Simulation summary

* elementary step CH₂NH₂* → CH₂* + NH₂* on RhAl(110) with mixed Al/Rh termination: harmonic transition-state theory on optB88-vdW//rev-vdW-DF2 (remark: the same calculation in rev-vdW-DF2 missed its lab check on barriers) 200 °C forward rate constant, log10(k/s⁻¹) 2.2, 300 °C forward rate constant, log10(k/s⁻¹) 4.2, 400 °C forward rate constant, log10(k/s⁻¹) 5.6, log₁₀(k_−1/s⁻¹), reverse step, per site with θ = 1 for each reacting adsorbate, T = 300 °C 4.7
* interstitial Na in a bond-switching model of normal-density amorphous SiO₂, charge state +1, averaged over the lowest-energy site in each cell: r²SCAN (remark: this method missed its lab check; the glass is a bond-switching model) first-neighbour distance of the Na atom 2.40 Å
* beta-Si₃N₄, (C_Si–V_Si) defect complex, C1-symmetric defect with net charge -4: r²SCAN (remark: the structure may be metastable in r2SCAN; further local modes may be missing) minimum C-N bond distance at the defect site 1.247 Å, total magnetic moment (spin contribution) 0 μ_B
* polar orthorhombic (Pca21) HfO2, (001) film at 0% biaxial strain, single domain, axis 1 the long one and 3 along the polarization as counted from fluorite: r2SCAN+rVV10 (remark: not checked against measurements) piezoelectric stress coefficient e33 -1.40 C m⁻², piezoelectric stress coefficient e31 -1.56 C m⁻², piezoelectric stress coefficient e32 -1.44 C m⁻², piezoelectric stress coefficient e15 -0.23 C m⁻², piezoelectric stress coefficient e24 0.64 C m⁻²
* acetic acid adsorbed on a free monolayer of MoS2, coverage 0.72 × 10¹⁴ cm⁻², molecular state: r2SCAN+rVV10 net Bader charge of the adsorbate -0.01 e, adsorption-induced change in vacuum level, ΔE_vac -0.11 eV
* HfO₂ in the tetragonal P42/nmc structure with Nb replacing 6.25% of the cations and N replacing 3.12% of the anions, stress-free, Hf₃₀Nb₂O₆₂N₂ SQS supercell, one configuration: r²SCAN (remark: not checked against measurements; the tetragonal cell has distorted in this method) shortest axis of the pseudocubic unit cell 5.062 Å, middle pseudocubic lattice parameter 5.088 Å, pseudocubic long-axis length 5.212 Å
* NiAl [No. 221], unsupported (100) film with a thickness of 1.29 nm, made, 9 atomic planes, Al termination on each side, ordered N adsorption on the top surface at 6.1 atoms nm⁻²: r²SCAN relaxed interlayer distance between layers 1 and 2 from the top 1.492 Å, relaxed interlayer distance between layers 2 and 3 from the top 1.413 Å, relaxed interlayer distance between layers 3 and 4 from the top 1.410 Å
* gas-phase reaction Ru(Me-amd)2(CO)2 + H2 → RuH(Me-amd)(CO)2 + HMe-amd, Me-amd: N,N'-dimethylacetamidinato: CCSD(T)//PBE0-D3(BJ) (remark: not checked against measurements; oxidative addition wasn't searched) Δ‡H (one step, 298 K, from separated reactants) 100.9 kJ/mol
* Hf-doped wurtzite Al₀.₇₅Sc₀.₂₅N with Hf on 6.25% of cation sites and charge-compensating vacancies on 2.08% of cation sites, (0001) film, in-plane biaxial strain -1%, a single quasi-random Al₃₂Sc₁₂Hf₃N₄₈ configuration: r2SCAN+rVV10 (remark: this method missed its lab check) optical dielectric constant normal to the c-axis 4.98, optical dielectric constant along the c-axis 5.26
* splitting of the silicon–nitrogen bond of Si(NH₂)₂-NH in the Si(NH₂)₂NH(SiH₂NH) ring, a molecular model of silicon nitride, through H₃O⁺-mediated acid hydrolysis in water, plus 3 explicit H2O, etchant conc. 1 M, proceeding associatively: ωB97M-V/SMD//B3LYP-D4 (remark: this method missed its lab check) Gibbs energy change ΔG for forming the prereaction complex from the separated reactants at 25 °C -11.0 kJ/mol, ΔG‡(TS1) vs. separated reactants (Si–O formation, 25 °C) 3.0 kJ/mol, ΔG of the first intermediate (adduct) vs. separated reactants at 25 °C -6.5 kJ/mol, G(INT2, adduct) − G(separated reactants) at 25 °C -3.9 kJ/mol, Gibbs free energy change for forming the third intermediate (adduct) from the isolated reactants at 25 °C -62.4 kJ/mol, ΔG(TS4) vs. separated reactants (2 H transfers, 25 °C) -39.3 kJ/mol
* polar orthorhombic (Pca21) ZrO₂ with Mg on 3.12% of the cation sites and compensating vacancies on 1.56% of the O sites, epitaxially strained to the (111) plane of the polar phase at 0% biaxial strain, in its own lowest-energy orientation, single Zr₃₁MgO₆₃ SQS: r2SCAN+rVV10 crystal volume per cation-sublattice site 33.93 Å^3, mean biaxial stress (tension positive) 0.3 GPa
* the gas-phase protolysis Ni(CH2CHCH2)2 + HCl → Ni(CH2CHCH2)Cl + CH3CHCH2: ωB97M-V//ωB97X-D3(BJ) Eckart tunnelling factor κ at 100 °C for the highest TS 2.2, Eckart tunnelling factor κ at 200 °C for the highest TS 1.6, Eckart tunnelling factor κ at 300 °C for the highest TS 1.4, Eckart tunnelling factor κ at 400 °C for the highest TS 1.3
* gaseous SiEt2, name: diethylsilicon: binary-encounter-Bethe (BEB) theory on Hartree-Fock orbitals with an ωB97M-V threshold (remark: not checked against measurements) maximum total electron-impact ionization cross section 15.0 Å², electron energy at which the ionization cross section peaks 68 eV
* SiO₂(101) (α-cristobalite, OSiMe3: 2.4 nm⁻², OH: 2.4 nm⁻²), F atom (bonded to B; one of 3 alike) of intact adsorbed BF3, coverage 0.61 × 10¹⁴ cm⁻²: PBEsol ΔSCF on r2SCAN+rVV10 geometries (remark: its lab check passed, but had no case like this; one of several forms of this termination) BE(F 1s) relative to E_vac of the surface prior to adsorption (single-line experimental calibration) 691.53 eV
* Ru, Ti_Ru defect: RPBE (remark: the same calculation in PBEsol missed its lab check) minimum principal component of the elastic dipole tensor (positive = expansive) 2.9 eV, second-largest principal component of the elastic dipole tensor (positive if the defect expands the lattice) 2.9 eV, P1 (elastic dipole principal values ordered P1 ≥ P2 ≥ P3, positive for dilatation of the crystal) 5.0 eV
* Co (0001), bare, reaction EtOH → C2H5O* + H* (by C-H scission; EtOH = ethanol), surface cell area 0.84 nm²: rev-vdW-DF2//r2SCAN+rVV10 (remark: r2SCAN+rVV10 missed its lab check on barriers) Ea from the adsorbed state 0.84 eV, ΔE‡ relative to the separated reactants 0.21 eV